## ZrY<sub>5</sub>Sb<sub>6</sub> (010) (C2/m), 6.4 Å film
DFT (PBEsol) results
surface energy γ: 1.22 J/m2

## NiRu<sub>2</sub>B<sub>2</sub> (P4/mbm)
rMS-RPBEl results
DOS within ~0.4 eV of E<sub>F</sub>: 0.633 states/eV per atom

## Ca2CdI6 (P-31m), sheet, 4 layers
r²SCAN+rVV10 results
ionization potential (IP): 6.84 eV

## Pt<sub>2</sub>Nb<sub>3</sub>Ti<sub>4</sub> (P-3m1), neutral titanium vacancy (next to 4 Nb, 4 Pt and 6 Ti), 36-atom cell
DFT (PBEsol) results
DOS within ~0.4 eV of E<sub>F</sub>: 0.865 states/eV per atom

## GeBi<sub>4</sub>Te<sub>7</sub> (P-3m1), erbium replacing bismuth (site 2 of 2), 1 in 12
HISS results
theoretical HOMO-LUMO gap: 1.157 eV
net magnetic moment of the simulation cell (spin only): 3 μB
largest on-site spin moment: 3.010 μB

## ScYSe<sub>2</sub> (P-3m1), neutral antisite scandium on the yttrium sublattice, 36-atom cell, from the pure elements
optB88-vdW results
remark: doubtful: it includes the strain energy of another functional's geometry
formation energy: 0.34 eV

## La8AsP3Te4 (R-3m), neutral P interstitial, 32-atom cell, from the pure elements
r2SCAN meta-GGA results
formation energy: 1.24 eV

## ordered Hf<sub>0.25</sub>Zr<sub>0.75</sub>P (P3m1), neutral phosphorus self-interstitial, 32-atom cell
r²SCAN-L results
DOS within ~0.4 eV of E<sub>F</sub>: 0.425 states/eV per atom

## SnBe<sub>2</sub>SiSb<sub>2</sub>As<sub>2</sub> (P1)
PBEsol0 results
excess enthalpy over a mechanical mixture of I-4 Be<sub>2</sub>SnSiAs<sub>4</sub> and I-4 Be<sub>2</sub>SnSiSb<sub>4</sub>: 18.07 meV atom⁻¹

## Ti3Nb3Ge4 (Amm2)
PET-OMat-S (machine-learned potential) results
Debye characteristic temperature from elastic data: 437.7 K

## VMo6 (R-3m), (0001) surface, 12.6 Å film
r2SCAN meta-GGA results
surface energy γ: 3.26 J/m2

## PdMoTiHf (P4mm), neutral molybdenum vacancy, 32-atom cell, from the pure elements
DFT-LDA results
remark: doubtful: it includes the strain energy of another functional's geometry
formation energy: 2.69 eV

## Al<sub>3</sub>Y<sub>2</sub>Si<sub>2</sub> (C2/m)
HISS results
DOS within ~0.2 eV of E<sub>F</sub>: 0.229 states/eV per atom

## AlPt<sub>2</sub>, slab model of the (100) surface, about 11 Å thick
HISS results
DOS within ~0.2 eV of E<sub>F</sub>: 0.246 states/eV per atom

## GaCdAgTe<sub>3</sub> (010) (Cm), 6.7 Å film
HSE06 hybrid DFT results
ionization potential (IP): 5.60 eV

## Sc3O (P6322), neutral C interstitial, 24-atom cell, O-rich
MACE-MPA-0 (machine-learned potential) results
formation energy: -1.14 eV

## MnPd4Al5 (P4/mmm)
DFT-LDA results
magnetic moment per atom: 0.12 μB/atom

## Nb8Pd, (001) film, about 14 Å thick ({110} on the underlying cubic axes), with Zr for the outermost Nb
HISS+SOC results
DOS within ~0.2 eV of E<sub>F</sub>: 1.105 states/eV per atom

## TiV6Mo5 (Cmmm), (010) surface, 6.5 Å film
HSEsol results
theoretical electronic band gap: 0.00 eV

## Zn<sub>3</sub>Ag<sub>9</sub>Sr (P-1), neutral silver vacancy (14-fold site), 26-atom cell
r2SCAN meta-GGA results
mean radial shift ⟨Δr⟩ of the defect's first neighbours (negative if inward): -0.015 Å
largest host-atom relaxation distance: 0.180 Å

## Bi<sub>2</sub>PrO<sub>4</sub>I (P4/mmm)
MS0 results
DOS within ~0.4 eV of E<sub>F</sub>: 0.255 states/eV per atom
DOS spin polarization near E<sub>F</sub>: 94.99 %
largest on-site spin moment: 1.862 μB

## molybdenum monoboride (100) (I4<sub>1</sub>/amd), 6.2 Å film
HSE12s results
DOS within ~0.2 eV of E<sub>F</sub>: 0.446 states/eV per atom

## NbW4S5Se5 (Cm)
rev-vdW-DF2 results
theoretical electronic band gap: 0.00 eV

## SnNi<sub>4</sub>Pd<sub>4</sub>Ge<sub>3</sub> (Fmm2)
r2SCAN meta-GGA results
enthalpy of formation: -0.38 eV/atom